According to r²SCAN+rVV10, P6/mmm LaZn5(10-10) on I-42d CuAlTe2(001) has a shortest interfacial contact distance of 2.49 Å and a dipole potential step across the interface of -1.19 eV. According to r²SCAN+rVV10 with HSE06 band edges, ThNi2(0001) on a Ca5P3O12F(11-20) substrate (remark: this method failed a lab check: a barrier's change between two metals on one substrate) has an electron Schottky barrier of 3.71 eV and a hole Schottky barrier of 3.83 eV. At the r²SCAN+rVV10 with HSE06 band edges level, rhombohedral CuAlO2(01-12) covered by SiSe2(110) shows a barrier height for holes going from SiSe2 to CuAlO2 of -0.68 eV and a barrier height for electrons going from CuAlO2 to SiSe2 of -1.52 eV. According to r²SCAN+rVV10, a film of Hf5Te4(110) on TiSe(10-10) has a work of separation per unit area of 0.64 J/m², a shortest interfacial contact distance of 2.63 Å and a Φ(Hf5Te4) − Φ(TiSe) of -0.43 eV. At the r²SCAN level, amorphous Al0.7Zr0.3O1.2N0.3 on Ge (remark: a learned potential made the glass; this method failed its lab check) shows a density ρ of the insulating film of 3.787 g/cc and an optical dielectric constant of the insulator of 3.675. According to r²SCAN, Sn impurity on a mixed (Ge,Si) site at the interface between CoSi2(001) and Si0.5Ge0.5(001) (impurity sheet density 1.62×10¹⁴ cm⁻²) (remark: the contact is strongly strained; an idealized interface; this method failed its lab check) has an energy at the Ge site in the second atomic layer of Si0.5Ge0.5 relative to the main interface site of 0.00 eV, an E(Ge site, 1st atomic layer of Si0.5Ge0.5) − E(main interface site) of 0.17 eV and a relative energy (Si site in bulk-like CoSi2 vs. main interface site) of 0.95 eV. At the r²SCAN+rVV10 with HSE06 band edges level, MoS2 on MoTeSe (remark: this method failed a lab check: barrier for holes) shows a barrier height for holes going from MoTeSe to MoS2 of 0.459 eV. According to r²SCAN with HSE06 band edges, NiGa on GaN(10-10) (remark: this method failed its lab check) has an electron Schottky barrier of 1.06 eV and a hole Schottky barrier of 2.10 eV.